crystal & system & method & remark & result \\
\hline
a free-standing (101) film of 8 cation layers cut from polar orthorhombic (Pca21) HfO2 & polar axis c, with 3 × (O replaced by 2 F) on each face per 36 Å² cell & r2SCAN+rVV10 & not checked against measurements; it may have no barrier to the lower form; only metastable & bulk-normalized polar displacement at the slab center (component along the bulk polarization) 63 %; polar shift of the cation sublattice against the anion sublattice at the slab center, toward the positive face 0.097 angstrom \\
slab model of the orthorhombic Pca21 Hf$_{0.5}$Zr$_{0.5}$O$_2$ (101) surface (free-standing, 8 cation layers) & P along c, Hf and Zr in alternate planes, biaxial strain +1.5%, 1 OH⁻ on the positive polar surface and 1 H⁺ on the negative polar surface per 38 Å² cell & r2SCAN+rVV10 & not checked against measurements & bulk-normalized polar displacement at the slab center (component along the bulk polarization) 105 %; size of the in-plane polar shift between the cation and anion sublattices in the middle of the film 0.200 angstrom; polar shift of the cation sublattice against the anion sublattice at the slab center, toward the positive face 0.206 angstrom \\